{"compound": "wurtzite SiC", "system": "initial structure: wurtzite", "method": "SevenNet-0 (machine-learned potential)", "energy relative to the R3m structure [meV/atom]": -658.2}